When Zn segregated at the Σ5 (210)[001] symmetric tilt grain boundary in fcc Ir (substituting for Ir 3.7 Å from the boundary plane, one solute atom per 0.83 nm²) is calculated with r²SCAN (remark: this method missed its lab check), the segregation energy from a substitutional site in bulk Ir (negative if bound) is -0.14 eV.

When O segregant at the Al-terminated Ir(111)/α-Al2O3(0001) coincidence interface (one solute atom per 0.77 nm², matched at 3:1 surface cells, rotated by 30°, Al2O3 strained by -1.1% and -1.1%) is calculated with r²SCAN (remark: not checked against measurements; an idealized interface, with no sites tried inside the Al2O3; the cell's two interfaces act on each other across the thin layer), the segregation energy from a substitutional site in bulk Ir (negative if bound) (most stable site) is -1.75 eV.

When interfacial Si in the Ir(111)/N-TiN(111) coincidence interface (N-terminated TiN) (substituting for Ir 0.8 Å from the interface plane, one solute atom per 1.02 nm², matched at 16:13 surface cells, rotated by 13.9°, TiN strained by 0.8% and 0.8%) is calculated with r²SCAN (remark: not checked against measurements; an idealized interface, with no sites tried inside the TiN), the segregation energy from a substitutional site in bulk Ir (negative if bound) is -1.08 eV.

We ran r²SCAN on S segregant at the Ta-terminated Ir(111)/WC-type TaN(0001) coincidence interface (substituting for Ir 1.1 Å from the interface plane, one solute atom per 1.02 nm², matched at 16:13 surface cells, rotated by 13.9°, TaN strained by 2.7% and 2.7%) (remark: not checked against measurements; an idealized interface, with no sites tried inside the TaN) and found that its segregation energy from a substitutional site in bulk Ir (negative if bound) is -0.50 eV.

We ran r²SCAN on oxygen at the coincidence interface of iridium (111) with silicon-terminated 3C-SiC(111) (substituting on the most open Ir site, one solute atom per 0.77 nm², matched at 4:3 surface cells, rotated by 30°, SiC strained by 1.9% and 1.9%) (remark: not checked against measurements; an idealized interface, with no sites tried inside the SiC; the solute relaxes over 1 Å off that site) and found that its segregation energy from a substitutional site in bulk Ir (negative if bound) is -1.99 eV.

When S at the coincidence interface of Ir(111) with two sheets of graphene (one solute atom per 0.83 nm², matched at 13:16 surface cells, rotated by 13.9°, graphene strained by -0.5% and -0.5%) is calculated with RPBE+D4 (remark: not checked against measurements; an idealized interface, with no sites tried inside the graphene), the segregation energy from a substitutional site in bulk Ir (negative if bound) (most stable site) is -3.39 eV.

We ran PBEsol on titanium at the coincidence-lattice interface of iridium (111) with the (0001) face of β-phase Si3N4 (one solute atom per 1.60 nm², matched at 25:3 surface cells, rotated by 30°, Si3N4 strained by 3.2% and 3.2%) (remark: not checked against measurements; an idealized interface, with no sites tried inside the Si3N4) and found that its segregation energy from a substitutional site in bulk Ir (negative if bound) (most stable site) is -0.61 eV.

We ran r²SCAN on Co at the Ir(111)/α-quartz SiO2(0001) coincidence interface with O-terminated SiO2 (substituting for Ir 1.0 Å from the interface plane, one solute atom per 0.83 nm², matched at 13:4 surface cells, rotated by 13.9°, SiO2 strained by -0.4% and -0.4%) (remark: not checked against measurements; an idealized interface, with no sites tried inside the SiO2; the partner has distorted) and found that its segregation energy from a substitutional site in bulk Ir (negative if bound) is -0.48 eV.

We ran r²SCAN on P impurity at the coincidence-matched Ir(111)/Ta(110) (bcc) heterointerface (substituting on the most compressed Ir site, one solute atom per 0.77 nm², matched at 6:5 surface cells, rotated by 19.5°, Ta strained by 0.8% and -1.3%) (remark: not checked against measurements; an idealized interface, with no sites tried inside the Ta) and found that its segregation energy from a substitutional site in bulk Ir (negative if bound) is -0.57 eV.

We ran r²SCAN on Th segregated to the coincidence interface between Ir(111) and N-terminated wurtzite AlN(000-1) (substituting on the most open Ir site, one solute atom per 0.77 nm², matched at 4:3 surface cells, rotated by 30°, AlN strained by 1% and 1%) (remark: not checked against measurements; an idealized interface, with no sites tried inside the AlN; the solute relaxes over 1 Å off that site) and found that its segregation energy from a substitutional site in bulk Ir (negative if bound) is -4.16 eV.

When O at the coincidence interface of Ir(111) with Ti(0001) (one solute atom per 1.02 nm², matched at 16:13 surface cells, rotated by 13.9°, Ti strained by 2.7% and 2.7%) is calculated with RPBE (remark: not checked against measurements; an idealized interface, with no sites tried inside the Ti; the interface's composition is only metastable; a lower structure may exist; a lower, rearranged form isn't counted), the segregation energy from a substitutional site in bulk Ir (negative if bound) (most stable site) is -6.29 eV.